Calculated properties

| Formula | Symmetry | Theory | Result |
|---|---|---|---|
| LaAs3O9 | Cmcm | DFT (r2SCAN) | electrons per atom (filled shells, La 5d) 1.0; band centre from the valence band top (filled shells, La 5d) -3.44 eV; electrons per atom (filled shells, La 4f) 0.2; band centre from the valence band top (filled shells, La 4f) -2.41 eV; electrons per atom (filled shells, As 4s) 0.7; band centre from the valence band top (filled shells, As 4s) -10.24 eV |
| InGa2AlO6 | C2/c | DFT (r2SCAN) | electrons per atom (filled shells, In 5s) 0.5; band centre from the valence band top (filled shells, In 5s) -5.09 eV; electrons per atom (filled shells, In 5p) 0.7; band centre from the valence band top (filled shells, In 5p) -3.40 eV; electrons per atom (filled shells, Ga 4s) 0.5; band centre from the valence band top (filled shells, Ga 4s) -5.86 eV |
| Tl2ZrCl5F | No. 107 | r2SCAN+rVV10 | electrons per atom (filled shells, Cl 3p) 5.4; band centre from the valence band top (filled shells, Cl 3p) -1.51 eV; electrons per atom (filled shells, F 2p) 5.5; band centre from the valence band top (filled shells, F 2p) -3.51 eV |
| barium gallium nitride (Ba8GaN2) | No. 12 | r2SCAN+rVV10 | electrons per atom (filled shells, Ba 5p) 6.0; band centre from the Fermi level (filled shells, Ba 5p) -14.12 eV; electrons per atom (filled shells, Ga 4s) 1.8; band centre from the Fermi level (filled shells, Ga 4s) -5.47 eV; electrons per atom (filled shells, Ga 4p) 3.0; band centre from the Fermi level (filled shells, Ga 4p) -0.70 eV |
| Li3MnAsO6 | C2 | r2SCAN+U | electrons per atom (filled shells, Mn 3d) 4.8; band centre from the valence band top (filled shells, Mn 3d) -3.36 eV; electrons per atom (filled shells, As 4s) 0.7; band centre from the valence band top (filled shells, As 4s) -8.70 eV; electrons per atom (filled shells, As 4p) 1.1; band centre from the valence band top (filled shells, As 4p) -5.05 eV |
| CsVO(SO4)2 | P21/c | DFT (r2SCAN) | electrons per atom (filled shells, Cs 5p) 6.0; band centre from the valence band top (filled shells, Cs 5p) -5.20 eV; electrons per atom (filled shells, V 3d) 2.9; band centre from the valence band top (filled shells, V 3d) -3.67 eV; electrons per atom (filled shells, S 3p) 1.2; band centre from the valence band top (filled shells, S 3p) -5.99 eV |
| SbH3C2O4F6 | No. 9 | r2SCAN+rVV10 | electrons per atom (filled shells, Sb 5s) 0.6; band centre from the valence band top (filled shells, Sb 5s) -8.40 eV; electrons per atom (filled shells, Sb 5p) 0.8; band centre from the valence band top (filled shells, Sb 5p) -5.18 eV; electrons per atom (filled shells, H 1s) 0.4; band centre from the valence band top (filled shells, H 1s) -8.70 eV |
| Mg5SeS4 | No. 139 | DFT (r2SCAN) | electrons per atom (filled shells, Se 4p) 5.5; band centre from the valence band top (filled shells, Se 4p) -1.98 eV; electrons per atom (filled shells, S 3p) 5.5; band centre from the valence band top (filled shells, S 3p) -2.11 eV |
| cesium thallium cadmium fluoride (CsTlCdF6) | No. 74 | DFT (r2SCAN) | electrons per atom (filled shells, Cd 4d) 9.9; band centre from the valence band top (filled shells, Cd 4d) -5.00 eV; electrons per atom (filled shells, F 2p) 5.7; band centre from the valence band top (filled shells, F 2p) -2.19 eV |
| Ti2Ni2Al | P42/mnm | DFT (r2SCAN) | electrons per atom (filled shells, Ti 3d) 2.9; band centre from the Fermi level (filled shells, Ti 3d) -2.07 eV; electrons per atom (filled shells, Ni 3d) 8.8; band centre from the Fermi level (filled shells, Ni 3d) -2.46 eV; electrons per atom (filled shells, Al 3p) 2.6; band centre from the Fermi level (filled shells, Al 3p) -3.01 eV |
| Y3Cu4Si4 | Immm | DFT (r2SCAN) | electrons per atom (filled shells, Y 4d) 2.2; band centre from the Fermi level (filled shells, Y 4d) -2.47 eV; electrons per atom (filled shells, Cu 3d) 9.7; band centre from the Fermi level (filled shells, Cu 3d) -3.65 eV; electrons per atom (filled shells, Si 3p) 3.3; band centre from the Fermi level (filled shells, Si 3p) -2.99 eV |
| chromium titanium telluride (CrTiTe4) | No. 12 | r2SCAN+rVV10 | electrons per atom (filled shells, Cr 3d) 4.9; band centre from the Fermi level (filled shells, Cr 3d) -1.97 eV; electrons per atom (filled shells, Ti 3d) 2.8; band centre from the Fermi level (filled shells, Ti 3d) -2.18 eV; electrons per atom (filled shells, Te 5s) 1.8; band centre from the Fermi level (filled shells, Te 5s) -10.97 eV |
| CaZn7Al5 | Imm2 | DFT (r2SCAN) | electrons per atom (filled shells, Zn 3d) 10; band centre from the Fermi level (filled shells, Zn 3d) -7.97 eV; electrons per atom (filled shells, Al 3p) 3.0; band centre from the Fermi level (filled shells, Al 3p) -4.24 eV |
| MgNb4VO12 | P1 | r2SCAN+U | electrons per atom (filled shells, Nb 4d) 2.5; band centre from the valence band top (filled shells, Nb 4d) -5.87 eV; electrons per atom (filled shells, V 3d) 3.4; band centre from the valence band top (filled shells, V 3d) -1.37 eV; electrons per atom (filled shells, O 2p) 4.9; band centre from the valence band top (filled shells, O 2p) -4.61 eV |
| RbK(NH2)2 | No. 6 | r2SCAN+rVV10 | electrons per atom (filled shells, H 1s) 0.4; band centre from the valence band top (filled shells, H 1s) -5.71 eV |
| CrMn2Fe | P4/mmm | DFT (r2SCAN) | electrons per atom (filled shells, Cr 3d) 5.0; band centre from the Fermi level (filled shells, Cr 3d) -2.88 eV; electrons per atom (filled shells, Mn 3d) 5.7; band centre from the Fermi level (filled shells, Mn 3d) -2.74 eV; electrons per atom (filled shells, Fe 3d) 7.0; band centre from the Fermi level (filled shells, Fe 3d) -1.51 eV |